DFT results

RuH(PF2)(ads) → Ru(PF2)(ads) + H(ads) on the Ru(0001) surface was studied in rev-vdW-DF2 (remark: this method puts whole depositions too far uphill), where its reaction energy (each species adsorbed separately) equals 0.01 eV.